Relaxed structures from a DFT study of an α-In2Se3-type monolayer of Ga2S3; at -1% biaxial strain

They can include metastable forms, forms that only their symmetry keeps from distorting, and reference structures, such as a clean host or a free molecule. Many lattices were held, and may come from another functional.

A free-standing sheet (2 Ga and 3 S atoms), relaxed in r2SCAN+rVV10:
5
Lattice="3.0805 -1.7785 0 3.0805 1.7785 0 0 0 20" pbc="T T F"
S 2.367 -1.223 6.979
Ga 1.309 0.563 8.058
S 2.334 0.312 10
Ga 4.685 -0.704 11.942
S 3.68 1.052 13.021

A free-standing sheet (2 Ga and 3 S atoms), relaxed in r2SCAN+rVV10 while held at one point of the path of reversal:
5
Lattice="3.0805 -1.7785 0 3.0805 1.7785 0 0 0 20" pbc="T T F"
S 2.367 -1.223 6.984
Ga 1.309 0.563 8.063
S 2.334 0.311 10.005
Ga 4.686 -0.704 11.947
S 3.68 1.052 13.026

A free-standing sheet (2 Ga and 3 S atoms), relaxed in r2SCAN:
5
Lattice="3.0932 -1.7859 0 3.0932 1.7859 0 0 0 20" pbc="T T F"
S 2.405 -1.193 6.969
Ga 1.343 0.603 8.041
S 2.322 0.326 10
Ga 4.686 -0.75 11.959
S 3.679 1.013 13.031

A free-standing sheet (2 Ga and 3 S atoms), relaxed in PBEsol:
5
Lattice="3.0751 -1.7754 0 3.0751 1.7754 0 0 0 20" pbc="T T F"
S 5.107 0.11 7.118
Ga 0.991 0.063 8.237
S 2.484 0.223 10
Ga 4.951 -0.179 11.763
S 0.818 -0.216 12.882

A free-standing sheet (2 Ga and 3 S atoms), relaxed in LDA:
5
Lattice="3.0476 -1.7596 0 3.0476 1.7596 0 0 0 20" pbc="T T F"
S 5.03 0.069 7.148
Ga 0.955 0.02 8.266
S 2.478 0.212 10
Ga 4.93 -0.133 11.734
S 0.83 -0.168 12.852
